Calculated properties

La3ZnAl2 (P4/mmm)
functional: DFT (r2SCAN)
plasma energy ħω_p: 3.18 eV
square root of the mean-square Fermi velocity: 3.92 ×10⁵ m/s
bulk resistivity × electron mean free path: 22.6 ×10⁻¹⁶ Ω m²
ħω_p,min: 3.08 eV
maximum plasma frequency: 3.38 eV
ρλ along the most favorable axis: 19.8 ×10⁻¹⁶ Ω m²

Rb3Cu2HgCl9 (P-3m1)
functional: r2SCAN+rVV10
atomic volume: 24.3 A^3/atom

ZrCo3 (R-3m)
functional: DFT (r2SCAN)
net magnetization: 0.92 Bohr magnetons per atom

BiGaSeO6 (P-31c)
functional: r2SCAN shifted to the HSE06 gap
ordinary-ray index of refraction at a wavelength of 589 nm: 2.21
RI at 589 nm (along c): 2.25